DFT results

formula & case & theory & remark & result \\
\hline
α-cristobalite SiO2(101) with 4.9 Q3 silanols (single Si-OH) per nm² & reaction O-InMe2* + NH3 → O-InMe(NH2)* + CH4 (co-reactant's ligand exchange; following O-H* + InMe3 → O-InMe2* + CH4; the grafted In is bonded to one O and one OH of the surface), slab model with a 1.63 nm² lateral cell & transition-state theory on ωB97M-V//r²SCAN+rVV10 & r2SCAN+rVV10 missed its lab check on barriers & log10 of the rate constant in s⁻¹ from the adsorbed state at 400 °C 3.1 \\
amorphous-phase InGaZnO4 & Zn atom (bonded to 4 O; 2.54 Å from the defect) at interstitial H (charge +1; as a hydroxyl; nearest metals Ga at 2.5 Å, Zn at 2.5 Å, Zn at 2.5 Å, Zn at 2.6 Å and Ga at 3.0 Å) & DFT (r2SCAN) & such values missed their lab check; a learned potential made the glass & C_Q(⁶⁷Zn) 26.1 MHz; ηQ 0.34 \\